Compound & System & Method & Remark & ²⁷Al Fermi contact coupling A$_{iso}$ [MHz] & Axial part b of the aluminum-27 hyperfine interaction (A∥ = A$_{iso}$ + 2b) [MHz] \\
\hline
aluminium nitride & Ti–Si complex (Ti$_\text{Al}$–Si$_\text{Al}$), charge 0, spin 1, about C1 symmetry, nucleus: Al with 4 N at 1.84 to 1.90 Å, 3.16 Å from the atom with the most spin & r²SCAN on HSE06 geometries & the isotropic part lacks core polarization & 12.0 & 0.78 \\